{"formula": "bond-breaking step CH₃OH* → CH₃O* + hydrogen adatom on rhodium (111) with a preadsorbed PF₃ density of 3.0 nm⁻²", "case": "supercell area of 1.01 nm²", "xc": "RPBE//rev-vdW-DF2", "remark": "not checked against measurements", "energy change of the surface reaction, each species adsorbed on its own [eV]": 0.11}
{"formula": "amorphous As2Se3", "case": "reaction As-Se + HF → As-F + H-Se of one molecule with one As-Se bond, at one 2.41 Å bond picked as typical, with the attacked As bonded to 3 Se, and the leaving Se to 2 As at an angle of 94° to the bond", "xc": "r2SCAN+rVV10", "remark": "this method missed its lab check on reaction energies; a learned potential made the glass", "net reaction energy E_rxn (reference: molecule in vacuum and empty glass matrix, negative values favorable) [eV]": 0.43}
{"formula": "HCOOH(ads) → COOH(ads) + H(ads) on acetylacetonate-covered Ru(0001) (2.5 ligands/nm²)", "case": "1.59 nm² cell, acac: acetylacetonate", "xc": "r2SCAN+rVV10//rev-vdW-DF2", "remark": "not checked against measurements", "energy change of the surface reaction, each species adsorbed on its own [eV]": -0.80}
{"formula": "otherwise clean AlAs(001)-c(4×4)β", "case": "reaction C2H5* → H* + C2H4(g) (β-hydride elimination; the group's β H atom goes to the As atom that bore the alkyl) at the two atoms of one dimer (As-C2H5 and bare As), the dimer is the middle one of its block, 1.28 nm² cell", "xc": "HSE06-D3(BJ)//r2SCAN+rVV10", "remark": "not checked against measurements; other bonds change too; the surface rearranged as it relaxed", "reaction energy to the separated products [eV]": 1.49, "E_rxn, adsorbed final state, no desorption [eV]": 1.19, "desorption energy of the volatile product [eV]": 0.31}
{"formula": "the reaction CC(O)CC(O)O* → OC(O)CCO* + C* on Ir(100)", "xc": "RPBE//rev-vdW-DF2", "remark": "not checked against measurements", "energy change of the surface reaction, each species adsorbed on its own [eV]": -0.29}
{"formula": "reaction Hf(CH3O)(MeCp)2(CH3)(NH3)* → Hf(CH3O)(MeCp)2(NH3)* + CH3* on Hf/N-terminated HfN(100)", "xc": "r2SCAN+rVV10//rev-vdW-DF2", "remark": "this method puts whole depositions too far uphill", "energy change of the surface reaction, each species adsorbed on its own [eV]": 0.43}
{"formula": "CH₂C* → CH₂* + C* on Al/Co-terminated CoAl(110)", "xc": "rev-vdW-DF2", "remark": "not checked against measurements", "energy change of the surface reaction, each species adsorbed on its own [eV]": 0.55}
{"formula": "Al(C₂H₅)₃Cl(ads) → Al(C₂H₅)₃(ads) + Cl(ads) on Al-terminated D023-ZrAl₃(110)", "xc": "optB88-vdW//rev-vdW-DF2", "remark": "this method puts whole depositions too far uphill", "energy change of the surface reaction, each species adsorbed on its own [eV]": -0.31}
{"formula": "NH₂NH* fragmentation step giving NH₂* + NH* on an Ni(111) slab", "xc": "rev-vdW-DF2", "remark": "not checked against measurements", "energy change of the surface reaction, each species adsorbed on its own [eV]": -1.31}
{"formula": "splitting of chemisorbed MoO₂ into adsorbed MoO and an oxygen adatom on Si-terminated Mo₅Si₃(110)", "xc": "optB88-vdW//rev-vdW-DF2", "remark": "this method puts whole depositions too far uphill", "energy change of the surface reaction, each species adsorbed on its own [eV]": -0.22}
{"formula": "splitting of chemisorbed CH₃C(CH)O into adsorbed CH₃CCH and an oxygen adatom on Al-terminated NiAl(100)", "xc": "optB88-vdW//rev-vdW-DF2", "remark": "not checked against measurements", "energy change of the surface reaction, each species adsorbed on its own [eV]": -0.94}
{"formula": "otherwise clean Si(111)-(2×2) with adatoms", "case": "reaction F* + H* → HF(g) (recombinative desorption) at an adatom and the nearest rest atom (Si-F and Ge-H), 1.54 nm² supercell", "xc": "rev-vdW-DF2//r2SCAN+rVV10", "remark": "not checked against measurements", "reaction energy to the separated products [eV]": 2.17, "E_rxn, adsorbed final state, no desorption [eV]": 1.86, "desorption energy of the volatile product [eV]": 0.30}
{"formula": "hydroxylated wurtzite ZnO(0001), with 5.6 bridging OH per nm²", "case": "reaction O-H* + InCp → O-In* + CpH (first ligand exchange), 1.08 nm² cell", "xc": "HSE06-D3(BJ)//r2SCAN+rVV10", "remark": "not checked against measurements; the polar slab has an unscreened field", "energy change on going from the separated reactants to the separated products [eV]": -0.02, "energy change from separated reactants to products still adsorbed on the surface [eV]": -0.53, "desorption energy of the volatile product [eV]": 0.51}
{"formula": "Ti–ligand bond scission on Si/Ti-terminated Ti₅Si₃(0001) (Ti(cyclo[CCHCHCHCH])* → Ti* + cyclo[CCHCHCHCH]*)", "xc": "rev-vdW-DF2", "remark": "this method puts whole depositions too far uphill; the program warned about an electronic state", "energy change of the surface reaction, each species adsorbed on its own [eV]": 0.32}
{"formula": "reaction Cu(P(CH3)3)(acac)* + H* → Cu(P(CH3)3)* + Hacac* on Al/Cu-terminated θ-CuAl2(101)", "case": "Hacac: acetylacetone (enol), acac: acetylacetonate", "xc": "rev-vdW-DF2", "remark": "this method puts whole depositions too far uphill", "energy change of the surface reaction, each species adsorbed on its own [eV]": -0.15}
{"formula": "the reaction SiH2Cl2* → SiHCl2* + H* on Co/Si-terminated CoSi(100) precovered with 3.4 CO per nm²", "case": "1.17 nm² cell", "xc": "r2SCAN+rVV10//rev-vdW-DF2", "remark": "not checked against measurements; the slab's lower magnetic state isn't used", "energy change of the surface reaction, each species adsorbed on its own [eV]": -0.02}
{"formula": "the reaction Ta(N(CH3)2)5(NH3)* → Ta(HN(CH3)2)(N(CH3)2)4(NH2)* on N-terminated ε-TaN(10-11)", "xc": "optB88-vdW//rev-vdW-DF2", "remark": "this method puts whole depositions too far uphill", "energy change of the surface reaction, each species adsorbed on its own [eV]": -1.04}
{"formula": "elementary step NiCl* + H* → Ni* + HCl* on Ni₂Al₃(101̄1) with Al termination", "xc": "optB88-vdW//rev-vdW-DF2", "remark": "this method puts whole depositions too far uphill", "energy change of the surface reaction, each species adsorbed on its own [eV]": 2.43}
{"formula": "CaMgSi₂O₆ glass", "case": "reaction Si-O + HF → Si-F + H-O of one molecule with one Si-O bond, for one 1.62 Å Si–O bond chosen for a low-energy transition state, attacked Si bonded to 4 O, leaving O bonded to 1 Si and 2 Mg at 110° and 120° to that bond", "xc": "r2SCAN on r2SCAN+rVV10 geometries", "remark": "the same calculation in r2SCAN+rVV10 missed its lab check on reaction energies; a learned potential made the glass; other bonds change too; the search is unsure in glasses with a metal; the attacked bond doesn't fully break", "net reaction energy E_rxn (reference: molecule in vacuum and empty glass matrix, negative values favorable) [eV]": -0.61}
{"formula": "amorphous ZrSiO4", "case": "reaction Zr-O + NH3 → Zr-NH2 + H-O of one molecule with one Zr-O bond, lowest found in a search over such bonds", "xc": "r2SCAN+rVV10", "remark": "this method missed its lab check on reaction energies; a learned potential made the glass; the search is unsure in glasses with a metal; the attacked bond doesn't fully break", "net reaction energy E_rxn (reference: molecule in vacuum and empty glass matrix, negative values favorable) [eV]": -0.77}
{"formula": "NH₂* + O* → NH* + OH* step on the Si-terminated ZrSi₂ (021) surface (cell axes ordered c < a < b)", "xc": "RPBE//rev-vdW-DF2", "remark": "not checked against measurements", "energy change of the surface reaction, each species adsorbed on its own [eV]": 0.54}
{"formula": "splitting of Ru(CH₃)F₄* into RuF₄* + CH₃* on the mixed aluminum/ruthenium-terminated RuAl(110) surface", "xc": "rev-vdW-DF2", "remark": "this method puts whole depositions too far uphill", "energy change of the surface reaction, each species adsorbed on its own [eV]": -0.46}
{"formula": "OSG (SiCOH) with one methyl group per three Si atoms (modeled as Si₃₀C₁₀O₅₅H₃₀)", "case": "reaction Si-CH3 + CH3OH → Si-OCH3 + CH4 of one molecule with one Si-CH3 bond, chosen typical bond 1.83 Å, attacked Si first shell O at 1.61, 1.62, 1.64 Å plus C at 1.83 Å, leaving C 3×H + 1×Si inclined 110°, 111°, 112° to the bond", "xc": "rev-vdW-DF2 on r2SCAN+rVV10 geometries", "remark": "the same calculation in r2SCAN+rVV10 missed its lab check on reaction energies; the glass is a bond-switching model", "energy of reaction (referenced to the free gas and pristine glass, with the byproduct desorbed to the gas phase, negative when favorable) [eV]": -1.16}
{"formula": "dimerized Si(100)-(2×1) with one terminal Si-H bond per dimer atom", "case": "etch step (*Si)2(*SiH)SiH + Br(g) → (*Si)2(*SiH)Si• + HBr(g) (Br• taking H), cell area 1.18 nm²", "xc": "RPBE//r2SCAN+rVV10", "remark": "not checked against measurements; without the halogen atom's spin-orbit coupling", "ΣE(isolated products) − ΣE(isolated reactants) [eV]": -0.52}